NaBa₂AgBr₆ (space group R3, No. 146), at 1 GPa; SevenNet-0 (machine-learned potential); volume: 33 Å³ per atom
Sn₂PbSi (space group P3m1, No. 156), at 1.5 GPa; DFT-r2SCAN; volume: 32 Å³ per atom